| compound | space group | system | method | ¹⁴N A-tensor eigenvalue of smallest magnitude [MHz] | ¹⁴N principal hyperfine coupling constant (middle by magnitude) [MHz] | ¹⁴N HFC tensor principal value of greatest magnitude [MHz] | core-polarization correction to the ¹⁴N Fermi-contact hyperfine coupling [MHz] |
|---|---|---|---|---|---|---|---|
| wurtzite AlN | P63mc | Co on Al's site, charge -2, spin 1, about C1 symmetry, nucleus: N with 3 Al at 1.81 Å and 1 Co at 2.14 Å, 2.14 Å from the atom with the most spin | HSE06 | 1.61 | 1.91 | 3.54 | 0.00 |
| wurtzite gallium(III) nitride | - | Ru_Ga center, charge +2, spin 1/2, about Cs symmetry, nucleus: N with 1 Ru at 1.93 Å and 3 Ga at 2.02 to 2.03 Å, 1.93 Å from the atom with the most spin | HSE06 | -2.97 | -4.23 | 8.96 | -2.88 |
| h-boron nitride | - | N_B center, at the measured lattice, charge +1, spin 1/2, about D3h symmetry, nucleus: N with 3 N at 1.38 Å, part of the defect and with the most spin | HSE06 | 6.05 | 6.05 | 104 | -33.9 |